crystal	space group	system	method	remark	result
Ni$_{2}$Co$_{5}$Fe$_{7}$	#123	Co-site Al (site 2 of 3), 20% Al	r2SCAN meta-GGA	doubtful	cell parameter a 2.804 Å; length of lattice vector c 20.70 Å
MoCoNi2Si5	I-4m2	-	r2SCAN meta-GGA	-	cell parameter a 3.762 Å; length of lattice vector c 16.91 Å
Ga$_{2}$InAs$_{3}$	#5	-	HSE06 hybrid DFT	-	cell parameter a 12.99 Å; unit-cell parameter b 5.820 Å; length of lattice vector c 8.246 Å; crystallographic density D$_{x}$ 5.375 g/cm3; mean nearest-neighbour distance 2.490 Å; angle between the a and c axes of the conventional cell 108.2 deg
La4Ni3O8	I4/mmm	Si substituting for Ni (site 1 of 2), 1 in 6	r2SCAN meta-GGA	-	cell parameter a 3.962 Å; length of lattice vector c 26.29 Å; mean distance between the dopant and its 4 nearest neighbours 1.832 Å; change in cell volume per atom 1.524 %